DFT results

Task: estimate the DFT (r2SCAN) result for La3Cu4Al2In2 [Fmm2] (remark: doubtful: it includes the strain energy of another functional's geometry).
Answer: energy of mixing from La3Cu4Al4 and La3Cu4In4 in the I-43m structure 3.382 meV/atom